Computed values

Formula & Symmetry & Functional & Result \\
\hline
Tl₂CuAuCl₆ & I4/mmm & r2SCAN+rVV10 shifted to the HSE06 gap & refractive index at 589 nm 1.39 \\
TlPdTc2O8 & P-1 & r2SCAN shifted to the HSE06 gap & refractive index at 589 nm for light polarized at 12° to b 2.36; n (λ = 589 nm, E at 30° to a) 2.41; principal refractive index at 589 nm (axis inclined 40° to c) 3.06 \\
Cs2NpPu2Se6 & C2/m & r2SCAN+rVV10 shifted to the HSE06 gap & principal refractive index at 589 nm (axis nearly normal to the ab plane) 2.19; n (λ = 589 nm, E at 4° to a) 3.60; refractive index along the b axis at 589 nm 3.72 \\
KCa2CeBr8 & P2/m & r2SCAN+U shifted to the HSE06 gap & principal refractive index at 589 nm (axis inclined 36° to c) 1.65; n (λ = 589 nm, E at 37° to a) 1.67; refractive index along the b axis at 589 nm 1.67 \\
CaV₃O₅ & P2₁/m & r2SCAN+U shifted to the HSE06 gap & refractive index at 589 nm 1.46 \\
Na2Ce2Cl7 & Imm2 & r2SCAN+U shifted to the HSE06 gap & refractive index at 589 nm 1.51 \\
PtAuSbO6 & C2/c & r2SCAN shifted to the HSE06 gap & n (λ = 589 nm, E at 11° to a) 2.78; refractive index along the b axis at 589 nm 3.59; principal refractive index at 589 nm (axis inclined 24° to c) 3.83 \\
Sr2Ag(BO3)2 & C2/m & r2SCAN shifted to the HSE06 gap & refractive index at 589 nm 4.87 \\
KAgPO₄ & Pna2₁ & r2SCAN shifted to the HSE06 gap & refractive index at 589 nm 1.94 \\
CeBr2 & R3m & r2SCAN+rVV10 shifted to the HSE06 gap & n⊥c (λ = 589 nm) 2.37; refractive index n in the crystallographic c direction at λ = 589 nm 2.04 \\
C₃₆H₂₆S₄ & P1̄ & r2SCAN+rVV10 shifted to the HSE06 gap & refractive index at 589 nm 3.12 \\
Ag₅Br₂F₅ & P1̄ & r2SCAN shifted to the HSE06 gap & refractive index at 589 nm 1.21 \\
SrRhAtO₆ & P312 & r2SCAN shifted to the HSE06 gap & refractive index at 589 nm 1.86 \\
TlPCl₃ & P1̄ & r2SCAN+rVV10 shifted to the HSE06 gap & refractive index at 589 nm 3.08 \\
mixed-valence perovskite CsAuCl₃ & - & r2SCAN+rVV10 shifted to the HSE06 gap & refractive index at 589 nm 1.83 \\
K₃BiF₇ & Cm & r2SCAN shifted to the HSE06 gap & refractive index along the b axis at 589 nm 1.47; principal refractive index at 589 nm (axis inclined 25° to c) 1.48; n (λ = 589 nm, E at 13° to a) 1.48 \\